Calculated properties

Cs2Ta3ReO12 in R3m was studied in DFT (r2SCAN), where its ΔE_f equals -2.7 eV/atom. PbTa2V2O11 in Cm was studied in r2SCAN, static, by perturbation theory, where its powder d_eff in the static limit equals 4.85 pm/V and its static SHG coefficient d for parallel polarizations in the optimal direction equals 8.94 pm/V. MgHgCd in I4mm was studied in DFT (r2SCAN), where its volumetric mass density equals 8.87 g cm⁻³, its energy relative to the most stable decomposition products equals 33 meV atom⁻¹, its energy of cohesion equals 1.20 eV/atom and its density of states at the Fermi level equals 0.31 per eV per atom. Experimentally, GeS2 (amorphous) has an optical gap of 3.2 eV (298 K, approximate). CdI2-type germanium disulphide was studied in r2SCAN+D4, where its calculated E_g equals 1.0 eV. Within r2SCAN+rVV10, Na3YBr6 in P21/c is found to have a volumetric mass density of 3.69 g cm⁻³, an energy relative to the most stable decomposition products of 7 meV atom⁻¹ and an energy of cohesion of 3.59 eV/atom. SrIrGe3 in I4mm was studied in DFT (r2SCAN), where its highest zone-centre vibrational wavenumber excluding the longitudinal-optical (LO) shift equals 235 1/cm, its wavenumber of the softest optical phonon equals 99 1/cm and its frequency of Sr vibrating in phase with its periodic images equals 119 1/cm. Within DFT (r2SCAN), orthorhombic SiP in Cmc21 is found to have a clamped-ion dielectric permittivity ε(∞) of 8.47. Experiment gives NH4NO3 (solid, Pmmn) a density of 1720 kg/m³ (298 K). NH4NO3 in Cmm2 was studied in optB86b-vdW, where its volumetric mass density equals 1.66 g cm⁻³ and its energy relative to the most stable decomposition products equals 226 meV atom⁻¹. Na2CdZnF6 in R3 was studied in DFT (r2SCAN), where its ΔE_f equals -2.7 eV/atom. Within hybrid DFT (HSE06), CsZnP in P-6m2 is found to have a calculated E_g^dir of 1.57 eV. NaCa3Pd4N4 in P4/mmm was studied in r2SCAN+rVV10, where its V/N equals 16 Å3/atom. Li6BeO4 in Pban (temperature: 300, bands: hse06, carriers: holes, doping: 19) was studied in AMSET (r2SCAN's bands fitted to HSE06's, with spin-orbit coupling), where its hole mobility at room temperature (AMSET) equals 4 cm²/Vs, its hole mobility μ_h at room temperature along the second-highest-mobility axis (AMSET) equals 4 cm²/Vs, its fraction of hole scattering due to polar phonons in the pure crystal at room temperature equals 96 %, its polar optical phonon scattering rate of holes in the pure crystal at room temperature equals 176.9 per ps, its μ_p from AMSET at room temperature and 10¹⁹ holes/cm³ equals 4 cm²/Vs and its σ (p = 10¹⁹ cm⁻³, 300 K, AMSET) equals 7 S/cm.